Calculated properties

| compound | case | functional | remark | distance from the attacked Ge to the leaving Ge [Å] | distance from the attacked Ge to the molecule's F [Å] | distance from the molecule's F to the transferred H [Å] | distance from the leaving Ge to the transferred H [Å] |
|---|---|---|---|---|---|---|---|
| amorphous GeSe | reaction Ge-Ge + HF → Ge-F + H-Ge of one molecule with one Ge-Ge bond, at one 2.5 Å bond picked for a low product, with the attacked Ge bonded to 3 Se and 1 Ge, and the leaving Ge to 4 Ge at angles of 82°, 107° and 112° to the bond, with the molecule beside it, before it reacts | r2SCAN+rVV10 | a learned potential made the glass | 2.48 | 2.91 | 0.98 | 3.00 |